When an O atom (bonded to 1 In and 2 Ga at 1.80 to 2.17 Å) (the lower in coupling of 2 such) in amorphous InGaZnO_x (In/Ga/Zn molar ratio 2/2/1) (quenched, defect-free, sample ID 3) is calculated with r2SCAN with semicore states (remark: such values missed their lab check; a learned potential made the glass; the sign means little, as η is near 1), the ¹⁷O C_Q is -4.29 MHz.

We ran r2SCAN meta-GGA on an O atom (bonded to 1 In and 3 Zn at 1.98 to 2.14 Å) in amorphous indium zinc oxide with an atomic In:Zn ratio of 1:1 (quenched, defect-free, sample ID 2) (remark: such values missed their lab check; a learned potential made the glass) and found that its ¹⁷O C_Q is -2.14 MHz and its quadrupolar asymmetry is 0.71.